DFT results

Within GGA-PBE, LiGdTl in P63/mmc is found to have a net spin moment of 2.53 μ_B/atom.

Within GGA-PBE, BaSr2Hf2O7 in I4/mmm is found to have a net spin moment of 0.00 μ_B/atom.

RbAu2TaTe4 in P2 was studied in r²SCAN, where its net spin moment equals 0.00 μ_B/atom.

Fe$_{2}$Ge in Pbcm was studied in r²SCAN, where its net spin moment equals 1.66 μ_B/atom.